DFT results

formula & symmetry & case & theory & remark & result \\
\hline
CdGeTeO6 & P312 & (11-20) surface, 5.1 Å film & r2SCAN & - & electron affinity (EA) 5.89 eV \\
HfS2Se2V & Cm & - & r2SCAN+D3(BJ)-ATM & - & net spin moment 0.18 Bohr magnetons per atom \\
Cu6Zn5Al & Cmmm & (010) surface, 6.3 Å film & r2SCAN & doubtful & density of states within about 0.2 eV of the Fermi energy 0.497 states/eV per atom \\
NbS5TeW2 & Cm & - & HSEsol & - & density of states within about 0.4 eV of the Fermi energy 0.269 states/eV per atom \\